Calculated properties

cubic H₆KMnNa (F4̄3m)
functional: RPA@r²SCAN
remark: doubtful: it includes the strain energy of another functional's geometry
energy of formation: -0.10 eV per atom

MgLuCu2 (Fm-3m)
functional: PET-OMat-S (machine-learned potential)
energy of formation: -0.20 eV per atom

monoclinic AsBiCs₄O₅ (Cm)
functional: PBEsol
energy of formation: -1.50 eV per atom

Zr6HgZn (Pm-3)
functional: PET-OMat-S (machine-learned potential)
energy of formation: -0.15 eV per atom

orthorhombic OPb₂S (Pmma)
functional: N12
energy of formation: -0.53 eV per atom

tetragonal CuLuP₂ (P4/nmm)
functional: optB86b-vdW
remark: doubtful: it includes the strain energy of another functional's geometry
energy of formation: -0.88 eV per atom

tetragonal Ba₆Bi₃S₂ (I4/mmm)
functional: HSE06
energy of formation: -1.40 eV per atom

YB2C (Pmma)
functional: mBEEF
remark: doubtful: it includes the strain energy of another functional's geometry
energy of formation: -0.51 eV per atom